Simulation summary

crystal & system & functional & remark & result \\
\hline
CH$_{3}$C(CH$_{3}$)(O)NC(CH$_{3}$)N/Cu(111) & - & rev-vdW-DF2 & - & net adsorbate charge (Bader partitioning of the electron density) -1.37 e; adsorbate-induced work function change, one adsorbate per 0.9 nm² -0.95 eV; highest adsorbate normal-mode frequency (harmonic approximation) 3066 cm⁻¹ \\
atomic Cl adsorbed on amorphous Si3N4 with 4.3 NH2 and 4.3 NH per nm² & adsorbate surface density 0.86 × 10¹⁸ m⁻² & r2SCAN+rVV10 & one small patch, and a learned potential made the glass; the surface is metastable, as it has a lower form; a bond of the surface opens & Bader net charge on the adsorbed molecule or its fragments -0.81 e; vacuum energy level shift on adsorption 0.38 eV; size of the Hirshfeld-partitioned spin moment on the adsorbed species 0.00 μB \\
atomic O adsorbed on Rh(111) precovered with 7.9 O per nm² & 1.01 nm² cell & rev-vdW-DF2 & - & net adsorbate charge (Bader partitioning of the electron density) -0.67 e; change in surface work function after adsorption 0.07 eV; highest adsorbate normal-mode frequency (harmonic approximation) 504 cm⁻¹ \\
Ti(cyclo[CCHCHCHCHCH])(C6H6) adsorbed on Al-terminated Al3Ti(110) & - & rev-vdW-DF2 & - & net adsorbate charge (Bader partitioning of the electron density) -0.33 e; adsorbate-induced work function change, one adsorbate per 1.87 nm² -0.60 eV; highest adsorbate normal-mode frequency (harmonic approximation) 3122 cm⁻¹ \\
CH$_{3}$N(CH)CH$_{3}$ adsorbed on RhAl(110) exposing both Al and Rh atoms & - & rev-vdW-DF2 & - & net adsorbate charge (Bader partitioning of the electron density) 0.11 e; adsorbate-induced work function change, one adsorbate per 1.01 nm² -1.49 eV; highest adsorbate normal-mode frequency (harmonic approximation) 3058 cm⁻¹ \\
N$_{2}$O adsorbed on the Ru(0001) surface precovered with 7.9 × 10^14 CO/cm² & simulation cell of 1.02 nm² in the surface plane & rev-vdW-DF2 & - & net adsorbate charge (Bader partitioning of the electron density) -1.09 e; change in surface work function after adsorption 0.18 eV; highest adsorbate normal-mode frequency (harmonic approximation) 880 cm⁻¹ \\
Si$_{2}$Cl$_{6}$ adsorbate on a clean TiN(100) substrate & intact molecule, surface coverage 0.86 nm^-2 & r2SCAN+rVV10 & partly dissociated, with a bond stretched by over 18% & Bader net charge on the adsorbed molecule or its fragments -1.15 e; Φ(with adsorbate) − Φ(without adsorbate) 1.95 eV \\
CH3OH adsorbed on Ir(111) precovered with 1.9 (EtCp) per nm² & 1.61 nm² cell & rev-vdW-DF2 & - & net adsorbate charge (Bader partitioning of the electron density) -0.07 e; change in surface work function after adsorption 0.13 eV; highest adsorbate normal-mode frequency (harmonic approximation) 3318 cm⁻¹ \\
CH$_{3}$* on Al/Ni-terminated NiAl(110) precovered with 8.5 CO/nm² & simulation cell of 0.94 nm² in the surface plane & rev-vdW-DF2 & - & net adsorbate charge (Bader partitioning of the electron density) -0.64 e; change in surface work function after adsorption 0.01 eV; highest adsorbate normal-mode frequency (harmonic approximation) 3078 cm⁻¹ \\
C$_{2}$H$_{2}$ on α-cristobalite SiO$_{2}$(101) with 4.9 single silanols per nm² & intact molecule, surface coverage 0.61 nm^-2 & r2SCAN+rVV10 & at best metastable, as a reacted form is lower in r2SCAN+rVV10; some Bader basins are ill defined & Bader net charge on the adsorbed molecule or its fragments 0.04 e \\
cyclo[CH2CH2CH2CH2CH] adsorbed on Si-terminated TaSi2(10-12) & - & rev-vdW-DF2 & - & net adsorbate charge (Bader partitioning of the electron density) -0.66 e; adsorbate-induced work function change, one adsorbate per 1.53 nm² -0.50 eV; highest adsorbate normal-mode frequency (harmonic approximation) 3001 cm⁻¹ \\
CH$_{3}$CCHC adsorbate on the Si termination of HfSi(210) (axis convention b < c < a) & - & rev-vdW-DF2 & - & net adsorbate charge (Bader partitioning of the electron density) -2.32 e; adsorbate-induced work function change, one adsorbate per 1.07 nm² -0.36 eV; highest adsorbate normal-mode frequency (harmonic approximation) 3000 cm⁻¹ \\
CH$_{3}$NHCH/Ni(111) & - & rev-vdW-DF2 & - & net adsorbate charge (Bader partitioning of the electron density) -0.21 e; adsorbate-induced work function change, one adsorbate per 0.85 nm² -1.07 eV; highest adsorbate normal-mode frequency (harmonic approximation) 3325 cm⁻¹ \\
Ta(NtBu)(NMe2)3 adsorbed on hydroxylated α-Al2O3(0001), with 15.3 bridging OH per nm² & coverage 0.73 per nm², intact & r2SCAN+rVV10 & - & Bader net charge on the adsorbed molecule or its fragments 0.04 e; vacuum energy level shift on adsorption 0.20 eV \\
adsorbed Br$_{2}$ on amorphous HfO$_{2}$ at an OH coverage of 6.7 groups per nm² & intact molecule, surface coverage 0.84 nm^-2 & r2SCAN+rVV10 & one small patch, and a learned potential made the glass & Bader net charge on the adsorbed molecule or its fragments -0.18 e; vacuum energy level shift on adsorption 0.52 eV \\
Mo(N(CH3)2)4(NH3) adsorbed on Mo/N-terminated β-Mo2N(001) & - & rev-vdW-DF2 & some starts fell apart, so it may be short-lived & net adsorbate charge (Bader partitioning of the electron density) -0.72 e; adsorbate-induced work function change, one adsorbate per 1.62 nm² -0.93 eV; highest adsorbate normal-mode frequency (harmonic approximation) 3443 cm⁻¹ \\
SiH$_{2}$CH$_{3}$ on MnP-type RhSi(011), Si-terminated, in the b < a < c axis setting & - & rev-vdW-DF2 & - & net adsorbate charge (Bader partitioning of the electron density) 0.27 e; adsorbate-induced work function change, one adsorbate per 1.58 nm² -0.23 eV; highest adsorbate normal-mode frequency (harmonic approximation) 3013 cm⁻¹ \\
Ti(cyclo[CCHCHCHCH])Cl3 adsorbed on Si-terminated C49-TiSi2(021) (axes a < c < b) & - & rev-vdW-DF2 & - & net adsorbate charge (Bader partitioning of the electron density) -0.89 e; adsorbate-induced work function change, one adsorbate per 1.36 nm² 0.01 eV; highest adsorbate normal-mode frequency (harmonic approximation) 3149 cm⁻¹ \\
SiH4 adsorbed on Si-terminated tetragonal MoSi2(112) precovered with 7.3 O per nm² & 1.24 nm² cell & rev-vdW-DF2 & the surface itself rearranges; the layer rearranges into a lower form than its reference; the layer has a lower arrangement that the search missed; may include a further rebuilding of the surface & net adsorbate charge (Bader partitioning of the electron density) 0.03 e; change in surface work function after adsorption -0.28 eV; highest adsorbate normal-mode frequency (harmonic approximation) 2203 cm⁻¹ \\
atomic Al adsorbed on Al-terminated θ-CuAl2(001) & - & rev-vdW-DF2 & - & net adsorbate charge (Bader partitioning of the electron density) 0.09 e; adsorbate-induced work function change, one adsorbate per 1.46 nm² 0.14 eV; highest adsorbate normal-mode frequency (harmonic approximation) 203 cm⁻¹ \\
atomic N adsorbate on a free-standing single layer of MoS$_{2}$ & adsorbate surface density 0.72 × 10¹⁸ m⁻² & r2SCAN+rVV10 & - & Bader net charge on the adsorbed molecule or its fragments -1.03 e; vacuum energy level shift on adsorption 0.33 eV; size of the Hirshfeld-partitioned spin moment on the adsorbed species 0.64 μB \\
WF$_{6}$ on 4H-SiC(0001) terminated by one OH group per surface Si atom & intact molecule, surface coverage 1.02 nm^-2 & r2SCAN+rVV10 & an idealized termination & Bader net charge on the adsorbed molecule or its fragments -0.01 e; vacuum energy level shift on adsorption -0.03 eV \\
BN adsorbed on IrAl(110) exposing both Al and Ir atoms & - & rev-vdW-DF2 & - & net adsorbate charge (Bader partitioning of the electron density) -1.14 e; adsorbate-induced work function change, one adsorbate per 1.02 nm² 0.02 eV; highest adsorbate normal-mode frequency (harmonic approximation) 1424 cm⁻¹ \\
SiH$_{4}$ on fluorinated monoclinic ZrO$_{2}$(001) with F_br at 7.5 nm⁻² & intact molecule, surface coverage 0.93 nm^-2 & r2SCAN+rVV10 & - & Bader net charge on the adsorbed molecule or its fragments 0.05 e; vacuum energy level shift on adsorption -0.37 eV \\